First-principles data

Within PET-OMAD-S+D3(BJ) (machine-learned potential), NaY2AgSe4 (P2/m, monoclinic) is found to have an enthalpy of formation of -1.44 eV/atom.

Hg2GeSiAs4 (I-4, tetragonal) was studied in DFT (PBEsol), where its enthalpy of formation equals 0.01 eV/atom.

Sc2Ru3Sn (Cmmm, orthorhombic) was studied in HSE06 hybrid DFT, where its enthalpy of formation equals -0.69 eV/atom.

Within HSE06 hybrid DFT, Hf2CO (I41/amd, tetragonal) (remark: doubtful: it includes the strain energy of another functional's geometry) is found to have an enthalpy of formation of -1.76 eV/atom.

Pd2Al (C2/m) was studied in r2SCAN meta-GGA, where its enthalpy of formation equals -0.72 eV/atom.

Within r2SCAN meta-GGA, TaNb3Pt (Cm, monoclinic) is found to have an enthalpy of formation of -0.26 eV/atom.

Within MACE-MPA-0 (machine-learned potential), MgCu4S3Te2 (R3m) is found to have an enthalpy of formation of -0.22 eV/atom.

W4Se3STe4 (Cm) was studied in DFT-LDA (remark: doubtful: it includes the strain energy of another functional's geometry), where its enthalpy of formation equals -0.39 eV/atom.

V6AlZn (Pm-3, cubic) was studied in r2SCAN+rVV10 (remark: doubtful: it includes the strain energy of another functional's geometry), where its enthalpy of formation equals -0.07 eV/atom.

Al4BAs5 (R3m, rhombohedral) was studied in HSE06 hybrid DFT, where its enthalpy of formation equals -0.38 eV/atom.

Sn8GeSi (I-4) was studied in MS-B86bl (remark: doubtful: it includes the strain energy of another functional's geometry), where its enthalpy of formation equals 0.05 eV/atom.

Sn3NO4F3 (R3, rhombohedral) was studied in SevenNet-0 (machine-learned potential), where its enthalpy of formation equals -1.35 eV/atom.

CoAu5 (Cmmm, orthorhombic) was studied in r2SCAN meta-GGA (remark: not the ground state), where its enthalpy of formation equals 0.07 eV/atom.

Within r2SCAN+D3(BJ)-ATM, LaScGeO5 (C2/c, monoclinic) (remark: doubtful: it includes the strain energy of another functional's geometry) is found to have an enthalpy of formation of -3.16 eV/atom.

Within r2SCAN meta-GGA, Pb4Hg2Se5Te (P-3m1, trigonal) is found to have an enthalpy of formation of -0.48 eV/atom.

Ta2Ru3Al (Cmmm, orthorhombic) was studied in HSE06 hybrid DFT, where its enthalpy of formation equals -0.76 eV/atom.